First-principles data

1. SnHfSe₄ (space group P2/m, monoclinic), point defect S(Se) (next to 2 Hf and 1 Sn), on 1 of 16 sublattice sites: PBE+D3(BJ) lattice constant a 5.991 Å, lattice parameter b 3.754 Å, cell length c 6.666 Å, average nearest-neighbor distance at the 3-coordinate dopant site 2.588 Å, atomic volume change ΔΩ/Ω_0 -0.621 %
2. InGaAlN3 (space group P21), (001) surface, 9.8 Å film: LDA valence band maximum below the vacuum level 6.38 eV